non-crystalline Si3N4 with 4.3 surface NH2 and 4.3 surface NH per square nanometer, reaction Ru(PhEt)(Et-chd) → Ru(PhEt)* + Et-chd (Ru(PhEt)(Et-chd) = (1-ethyl-1,4-cyclohexadiene)(ethylbenzene)ruthenium) at a full inhibitor layer of acetic acid (bound by AcOH + NH2* → C2H3O2* + NH3; 4.3 per nm²), lateral cell area: 1.16 nm² by ωB97M-V//r²SCAN+rVV10 (remark: not checked against measurements; from a constrained structure, not a true saddle; its edge-sharing tetrahedra may be unusually reactive; one patch of a glass that a learned potential made; the products lie above the transition state; the slab has a lower form) => apparent activation energy relative to the separated reactants 1.56 eV
amorphous SiO2 surface with an OH density of 4.1 nm⁻², reaction O-H* + Ru(acac)2(CO)2 → O-Ru(acac)(CO)2* + Hacac (Ru(acac)2(CO)2 = bis(acetylacetonato)dicarbonylruthenium) at a full inhibitor layer of (dimethylamino)trimethylsilane (bound by SiMe3(NMe2) + H* → SiC3H9* + C2H7N; 2.8 per nm²), lateral cell area: 1.45 nm² by rev-vdW-DF2//r²SCAN+rVV10 (remark: not checked against measurements; from a constrained structure, not a true saddle; one patch of a glass that a learned potential made; the slab has a lower form) => apparent activation energy relative to the separated reactants 3.52 eV, activation barrier from the adsorbed state 4.26 eV, ΔETS, inhibited minus uninhibited surface, each at its best site 3.65 eV
clean W(110), reaction MoF6 → MoF5* + F* at a full inhibitor layer of aniline (bound by aniline → C6H6N* + ½ H2; 2.0 per nm²), lateral cell area: 1.48 nm² by r²SCAN+rVV10 (remark: not checked against measurements; an unconfirmed saddle) => apparent activation energy relative to the separated reactants -4.31 eV, activation barrier from the adsorbed state 0.26 eV, ΔETS, inhibited minus uninhibited surface, each at its best site -1.07 eV
amorphous Al2O3 surface with an OH density of 7.2 nm⁻², reaction O-H* + Ru(tmm)(CO)3 → O-Ru(CO)3(tmm·H)* (Ru(tmm)(CO)3 = tricarbonyl(trimethylenemethane)ruthenium) at a full inhibitor layer of (dimethylamino)trimethylsilane (bound by SiMe3(NMe2) + H* → SiC3H9* + C2H7N; 2.7 per nm²), less one molecule per cell,, lateral cell area: 1.11 nm² by rev-vdW-DF2//r²SCAN+rVV10 (remark: not checked against measurements; one patch of a glass that a learned potential made; the slab has a lower form) => apparent activation energy relative to the separated reactants 0.69 eV, activation barrier from the adsorbed state 1.29 eV, ΔETS, inhibited minus uninhibited surface, each at its best site 0.00 eV, reaction energy to the adsorbed products, relative to the separated reactants -0.30 eV
amorphous HfO2 surface with an OH density of 6.7 nm⁻², reaction [C4H9S]* + HfCl4 → Cl* + [C4H9S]HfCl3 at a full inhibitor layer of butanethiol (bound by BuSH + OH* → C4H9S* + H2O; 3.3 per nm²), lateral cell area: 1.19 nm² by rev-vdW-DF2//r²SCAN+rVV10 (remark: not checked against measurements; from a constrained structure, not a true saddle; one patch of a glass that a learned potential made; the products lie above the transition state) => apparent activation energy relative to the separated reactants -0.22 eV
clean Ru(0001), reaction RuO4 → RuO4* (between the inhibitors) at a full inhibitor layer of butanal (bound by butanal → C4H7O* + ½ H2; 3.8 per nm²), lateral cell area: 1.57 nm² by optB88-vdW//r²SCAN+rVV10 (remark: not checked against measurements; the inhibitors move aside, over an unknown barrier; the top may be a constrained point on the way into the layer) => apparent activation energy relative to the separated reactants -0.47 eV
bare Mo(110), reaction SiH2(NEt2)2 → C8H21N2Si* + H* (by C-H scission; SiH2(NEt2)2 = bis(diethylamino)silane) at a full inhibitor layer of aniline (bound by aniline → C6H6N* + ½ H2; 2.6 per nm²), 1.54 nm² cell by optB88-vdW//r²SCAN+rVV10 (remark: not checked against measurements) => apparent activation energy relative to the separated reactants 1.92 eV, activation barrier from the adsorbed state 2.84 eV, ΔETS, inhibited minus uninhibited surface, each at its best site 4.35 eV, reaction energy to the adsorbed products, relative to the separated reactants 1.64 eV
TiN (100), bare, reaction [C4H9N]H* + Ru(EtCp)2 → [C4H9N]Ru(EtCp)* + EtCpH (Ru(EtCp)2 = bis(ethylcyclopentadienyl)ruthenium) at a full inhibitor layer of butylamine (bound by BuNH2 → C4H10N* + ½ H2; 5.6 per nm²), less one molecule per cell,, lateral cell area: 1.78 nm² by rev-vdW-DF2//r²SCAN+rVV10 (remark: not checked against measurements; a lower path may exist; from a constrained structure, not a true saddle) => apparent activation energy relative to the separated reactants 5.73 eV, activation barrier from the adsorbed state 6.51 eV